* InGaZnO4 with an amorphous structure, Ga atom (bonded to 5 O; 3.87 Å from the defect) at an O vacancy (charge 0; the missing O was bonded to 1 In, 1 Ga and 1 Zn; nearest metals In at 1.6 Å, Ga at 1.7 Å, Zn at 2.2 Å, Zn at 3.0 Å and Ga at 3.6 Å): HSE06 on r²SCAN geometries (remark: such values missed their lab check; a learned potential made the glass) ⁷¹Ga quadrupole coupling constant (C_Q) -16.2 MHz